| formula | system | theory | remark | ⁶⁷Zn quadrupolar coupling constant C_Q [MHz] | electric field gradient asymmetry parameter |
|---|---|---|---|---|---|
| amorphous oxide with a metal composition of In:Ga:Zn = 2:1:2 | Zn atom (bonded to 4 O; 3.61 Å from the defect) at interstitial H (charge -1; as H on metal; nearest metals In at 1.8 Å, In at 2.0 Å, In at 3.0 Å, Ga at 3.0 Å and Zn at 3.2 Å) | r2SCAN meta-GGA | such values missed their lab check; a learned potential made the glass; usually not the lowest form at this charge | -14.3 | 0.22 |